{"compound": "Fe3PdO", "space_group": "Pm-3m, No. 221", "method": "MS-PBEl", "N(E) within ~0.2 eV of EF [states/eV per atom]": 0.746, "spin polarisation in the vicinity of the Fermi level [%]": -71.35, "largest single-site spin moment (m_max) [μ_B]": 2.764}
{"compound": "SrMgZnGa2", "space_group": "I-4m2, No. 119", "method": "r²SCAN+D3(BJ)", "N(E) within ~0.2 eV of EF [states/eV per atom]": 0.373}
{"compound": "Sr2Pd3Ge", "space_group": "R-3m", "method": "HSE06", "N(E) within ~0.2 eV of EF [states/eV per atom]": 0.283, "shear modulus (VRH average) [GPa]": 23.28, "E_VRH [GPa]": 63.51, "stiffness matrix element C11 [GPa]": 120.7, "stiffness matrix element C12 [GPa]": 46.98, "stiffness matrix element C13 [GPa]": 56.20}
{"compound": "LaCo2GeSi", "space_group": "I4mm", "method": "AM05", "N(E) within ~0.2 eV of EF [states/eV per atom]": 0.829}
{"compound": "TaNbTiN3", "space_group": "Amm2, No. 38", "system": "in the unit cell of TaNbVN3", "method": "r²SCAN", "N(E) within ~0.2 eV of EF [states/eV per atom]": 0.465, "direction-averaged Drude plasma frequency [eV]": 3.281, "ρ0λ averaged over transport directions [10⁻¹⁶ Ω m²]": 14.87}
{"compound": "fluorite-type PtAl2", "space_group": "Fm-3m", "system": "+2.25% shear strain between [001] and [110]", "method": "HSE06", "N(E) within ~0.2 eV of EF [states/eV per atom]": 0.337, "mean Fermi velocity ⟨vF⟩ [10⁵ m/s]": 11.66, "E_strain [meV atom⁻¹]": 2.065, "σ_shear [GPa]": 1.518}
{"compound": "Ca2AlSi", "space_group": "Amm2, No. 38", "method": "HSE06", "N(E) within ~0.2 eV of EF [states/eV per atom]": 0.235, "mean Fermi velocity ⟨vF⟩ [10⁵ m/s]": 5.564}
{"compound": "Sc4Ir2Cu", "space_group": "R-3m, No. 166", "method": "r²SCAN+SOC", "N(E) within ~0.2 eV of EF [states/eV per atom]": 0.603}
{"compound": "Ba2CoIn", "space_group": "R3m, No. 160", "method": "r²SCAN+rVV10", "N(E) within ~0.2 eV of EF [states/eV per atom]": 1.217, "mean Fermi velocity ⟨vF⟩ [10⁵ m/s]": 2.091}
{"compound": "TiIr5P", "space_group": "P4/mmm, No. 123", "method": "LDA", "N(E) within ~0.2 eV of EF [states/eV per atom]": 0.523}
{"compound": "L12 Ni3Sn", "space_group": "Pm-3m, No. 221", "method": "r²SCAN", "N(E) within ~0.2 eV of EF [states/eV per atom]": 0.665, "mean Fermi velocity ⟨vF⟩ [10⁵ m/s]": 1.503}
{"compound": "WSi2C3", "space_group": "Imm2, No. 44", "method": "HSE06", "N(E) within ~0.2 eV of EF [states/eV per atom]": 0.223}